second activated complex formed as F⁻ breaks the In–N bond of In(NH₂)₂(NH₃)-NHIn(NH₂)₂(NH₃) (a cluster mimicking InN) in aqueous solution, 3 further explicit waters, etchant at 1 mol/L, a path on which the metal first binds the new group; at this point: In-N breaks / ωB97M-V/SMD//B3LYP-D4 / In–N(leaving group) Wiberg bond index: 0.13 / partial charge on the central In from IAO population analysis: 1.42 e / IAO partial charge of the leaving nitrogen atom: -1.04 e